crystal & case & method & remark & share of surface-reflected electrons that conserve k∥ & fraction of electrons undergoing interband reflection \\
\hline
fcc Cu(111) with one substitutional Si atom per cell in its top layer & 89 Å² surface cell & r²SCAN & not checked against measurements & 0.55 & 0.00 \\